Calculated properties

amorphous Al2SiO5 with one added Al atom, charge 0, mean over cells' lowest sites by PBEsol on r2SCAN geometries (remark: not checked against measurements; a learned potential made the glass) -> formation energy with μ_Al = E(bulk Al) 0.97 eV, solution energy relative to an isolated Al atom -2.83 eV
an extra Tl atom in organosilicate glass (SiCOH) with two methyl groups to three Si, charge 0, mean over cells' lowest sites by r2SCAN+rVV10 on r2SCAN geometries (remark: not checked against measurements; the glass is a bond-switching model) -> formation energy with μ_Tl = E(bulk Tl) 1.77 eV, solution energy relative to an isolated Tl atom -0.58 eV
amorphous InGaZnO4 with one added Na atom, charge +1, Fermi level at mid-gap, mean over cells' lowest sites by HSE06 on r2SCAN geometries (remark: not checked against measurements; a learned potential made the glass) -> solution energy relative to an isolated Na atom -3.88 eV
hydrogenated amorphous silicon carbonitride (SiCN:H) with 39% H (modelled as Si36N22C28H54), one HF molecule, at one cell's lowest site, centred 2.23 Å from the nearest atom of the undisturbed glass, closest contact H to N 1.54 Å by rev-vdW-DF2 on r2SCAN+rVV10 geometries (remark: not checked against measurements; the glass is a bond-switching model; for the intact gas, which may also react with the glass) -> energy of solution from the gas phase (negative if energetically favourable) -0.83 eV
Mo2N (I41/amd), interstitial Ag by r2SCAN (remark: not checked against measurements; the host's order may not be its lowest; the perfect host can distort, which makes this less sure; a lower, rearranged form of the interstitial may be missing) -> heat of solution of Ag from bulk silver 5.62 eV
trinickel aluminide (Pm-3m), oxygen trapped by the aluminum vacancy, O next to 4 Ni and 1 Al, including the vacancy's formation, O taken from H2O with release of H2, removed Al referred to the pure element by RPBE on rescaled r2SCAN geometries (remark: not checked against measurements; run without spin, though r2SCAN would give the crystal moments) -> solution energy E_sol excluding zero-point energy 4.87 eV, heat of solution with the ZPE correction calculated in r2SCAN 4.67 eV
amorphous HfSiO4 with one added Ir atom, charge +2, Fermi level at mid-gap, mean over cells' lowest sites by HSE06 on r2SCAN geometries (remark: not checked against measurements; a learned potential made the glass) -> solution energy relative to an isolated Ir atom -2.84 eV
copper (Fm-3m), carbon interstitial, most stable site, C next to 6 Cu, C taken from diamond by r2SCAN (remark: this method missed its lab check on heats of solution) -> solution energy E_sol excluding zero-point energy 2.59 eV